Calculations on BH3 adsorbed on Rh(111) precovered with 1.3 acac per nm² (1.57 nm² cell, acac: acetylacetonate) with rev-vdW-DF2 (remark: this method missed its lab check on clean surfaces; the clean surface's cell may differ in width) yield a change in adsorption energy from the clean surface (positive if weaker) of 0.02 eV. Calculations on Ir(EtCp)(cod) adsorbed on Ir(111) precovered with 3.7 NH per nm² (1.61 nm² cell, cod: 1,5-cyclooctadiene) with rev-vdW-DF2 (remark: this method missed its lab check on clean surfaces; the search may have missed a lower arrangement of the layer; it binds differently on the clean surface) yield a change in adsorption energy from the clean surface (positive if weaker) of 0.21 eV. With r2SCAN+rVV10//rev-vdW-DF2, we obtain for NO adsorbed on the (0001) face of ruthenium with an existing adlayer of 1.9 EtCp/nm² (in-plane cell area 1.59 nm²) (remark: the same calculation in rev-vdW-DF2 missed its lab check on clean surfaces; the clean surface's cell may differ in width) a change in adsorption energy from the clean surface (positive if weaker) of -0.10 eV. With rev-vdW-DF2, we obtain for atomic H adsorbed on Mo(110) precovered with 2.3 PhEt per nm² (1.75 nm² cell, PhEt: ethylbenzene) (remark: this method missed its lab check on clean surfaces; the clean surface's cell may differ in width) a change in adsorption energy from the clean surface (positive if weaker) of 0.02 eV. Calculations on SiH3Cl adsorbed on Si-terminated NiSi2(111) precovered with 2.6 dmap per nm² (1.54 nm² cell, dmap: 1-dimethylamino-2-propoxide) with rev-vdW-DF2 (remark: this method missed its lab check on clean surfaces; an adsorbed state may be short-lived; the clean surface's cell may differ in width) yield a change in adsorption energy from the clean surface (positive if weaker) of -0.22 eV. With optB88-vdW//rev-vdW-DF2, we obtain for HI adsorbed on the mixed aluminum/nickel-terminated (110) face of NiAl already covered with 10.7 oxygen atoms per square nanometer (in-plane cell area 0.94 nm²) (remark: the same calculation in rev-vdW-DF2 missed its lab check on clean surfaces; the surface itself rearranges; an adsorbed state may be short-lived; it binds differently on the clean surface) a change in adsorption energy from the clean surface (positive if weaker) of 0.09 eV. Calculations on Co(CH<sub>2</sub>CHCH<sub>2</sub>)(CO)<sub>2</sub>* on Co/Si-terminated CoSi(100) precovered with 3.8 CO/nm² (in-plane cell area 1.56 nm²) with r2SCAN+rVV10//rev-vdW-DF2 (remark: the same calculation in rev-vdW-DF2 missed its lab check on clean surfaces; the energy of spin polarization is rev-vdW-DF2's; an adsorbed state may be short-lived; the slab's lower magnetic state isn't used; the clean surface's cell may differ in width) yield a change in adsorption energy from the clean surface (positive if weaker) of -0.15 eV. With r2SCAN+rVV10//rev-vdW-DF2, we obtain for SiH2Cl2 adsorbed on Si-terminated C54-TiSi2(111) precovered with 3.7 N(CH3)2 per nm² (1.36 nm² cell) (remark: the same calculation in rev-vdW-DF2 missed its lab check on clean surfaces; an adsorbed state may be short-lived; it may split as it lands; it binds differently on the clean surface) a change in adsorption energy from the clean surface (positive if weaker) of 0.11 eV. Calculations on SiH4 adsorbed on Ni/Si-terminated NiSi(111) precovered with 0.6 iPr-dad per nm² (1.54 nm² cell, iPr-dad: 1,4-diisopropyl-1,4-diazabutadiene) with r2SCAN+rVV10//rev-vdW-DF2 (remark: the same calculation in rev-vdW-DF2 missed its lab check on clean surfaces; the clean surface's cell may differ in width) yield a change in adsorption energy from the clean surface (positive if weaker) of -0.01 eV.